First-principles data

At the ωB97M-V/SMD//B3LYP-D4 level, the Ge-Si bond oxidation intermediate of GeH2(SiH3)-SiH3 (cluster model of SiGe) with H2O2 in aqueous solution (1 further explicit water, etchant at 1 mol/L, multistep oxidation; at this point: with the bond whole) shows a Ge-Si Wiberg bond order (bond to the leaving group) of 0.95, an intrinsic atomic orbital charge on the central Ge of 0.02 e and an intrinsic atomic orbital charge on the leaving Si of 0.56 e.